a free-standing (001) film of 6 cation layers cut from tetragonal (P42/nmc) HfO2, indexed on a 3.6 × 3.6 × 5.2 Å cell, with 4 H2O taken up on each face per 25 Å² cell by one-shot HSE06 on r2SCAN+rVV10 orbitals and geometries (remark: the same calculation in r2SCAN+rVV10 missed its lab check; it may have no barrier to the lower form; only metastable) => surface formation energy (mean of both faces, relative to the crystal and free H2O at 0 K) -0.45 J m-2
Ho-doped m-HfO$_{2}$ (P21/c), 18.8 cat% Ho, with 4.69% compensating O vacancies, stress-free, one quasi-random Hf26Ho6O61 cell by DFT (r2SCAN) (remark: not checked against measurements) => smallest pseudocubic lattice constant 5.188 angstrom, intermediate pseudo-cubic cell parameter 5.209 angstrom, longest pseudocubic lattice parameter 5.334 angstrom
zinc-blende GaAs (F-43m), As on Ga's site next to B on Ga's site, charge +1, Cs symmetry by RPBE at r2SCAN's lattice => average B–As bond length (4 bonds of the defect B, 64-site supercell, single k-point) 2.145 angstrom
a bilayer of BiTeBr (Te-Bi-Br from the bottom) on BiTeBr (Br-Bi-Te from the bottom) sliding from AcB CaB to AcB AbC stacking, sites lettered from the bottom, anions in capitals by HSE06-D3(BJ) on r2SCAN+rVV10 geometries (remark: not checked against measurements) => change in the electrostatic potential step (top vacuum minus bottom vacuum) 66.4 mV, switchable 2D sheet polarization (half the size of the change in dipole per area normal to the plane) 0.294 pC/m